Calculated properties

GaBAs2 (space group P3m1), (11-20) surface, 11.0 Å film by HSE06 => mean nearest-neighbor separation 2.153 Å, slab thickness d between the centres of the outermost atoms 10.08 Å, separation of the closest pair of atoms 2.022 Å
BiAlO3, (100) thin film, approximately 8 Å thick, indexed in the ordered unit cell, with La on the outermost Bi sites by LDA => ionization energy 5.98 eV
Nb2MoGa2 (space group P4/mbm) by PBEsol+DMFT => long-time d-shell moment in the paramagnet (maximum over sites) 0.092 Bohr magnetons, largest instantaneous d-shell moment m_inst 1.774 Bohr magnetons, mass enhancement m*/m 1.113
Zr2AuAg (space group No. 123), (110) facet, 4.3 Å thick by r²SCAN+SOC (remark: doubtful: it includes the strain energy of another functional's geometry) => surface energy 1.47 J/m²
TiWN (space group No. 109), P_N center, 1 in every 10 substituted by r2SCAN => density of electronic states g(E) within roughly 0.4 eV on either side of the Fermi level 0.530 states/eV per atom
PbSnPo2 (space group R-3m) by r2SCAN => cell volume per atom 35.8 A^3/atom
Ag2ZnGeSe4 (space group I-4), B substituting for Ge, 1 in 5 by WC => calculated max. energy gap near EF 0.292 eV, calculated energy gap between occupied and unoccupied states 0.000 eV
TiMnRuAl (space group No. 216) by MS-B86bl => density of electronic states g(E) within roughly 0.2 eV on either side of the Fermi level 0.951 states/eV per atom, avg. Fermi velocity vF 1.681 10⁵ m/s, spin polarisation in the vicinity of the Fermi level -96.06 %, max. atomic spin moment ms 2.313 Bohr magnetons
Zr2NiGeSi (space group C2/m) by SevenNet-l3i5 (machine-learned potential) => θD^el 405.8 K
FeCN2 (space group No. 194) by PBEsol (remark: not the ground state) => net magnetic moment μ 0.93 μ_B/atom
PtSnS (space group No. 29), neutral Xe_i center, 24-atom cell, chemical potentials of the pure elements by HSE06 (remark: doubtful: it includes the strain energy of another functional's geometry) => E_f 10.02 eV
CaPdAlSi2 (space group No. 119) by N12 => enthalpy of formation -0.68 eV per atom